Computed values

ordered Sr1.5Ca2.5NiS6 [R32] was studied in GGA-PBEsol, where its electron effective mass m* equals 0.52 m_0.

Within GGA-PBEsol, HfTi2VN4 [Cm] is found to have a density of states N(E) averaged over approximately EF ± 0.4 eV of 0.469 states/eV per atom and a largest local spin magnetic moment μ_spin of 0.568 μB.

Fe3Pt2Pd5 [P4/mmm] was studied in SevenNet-l3i5 (machine-learned potential) (remark: without LO-TO splitting), where its highest Γ-point phonon frequency equals 475 cm⁻¹.

Within HSE06, Cu2HgSiSeS2Te [Cm] is found to have a V/N of 22.5 A^3/atom.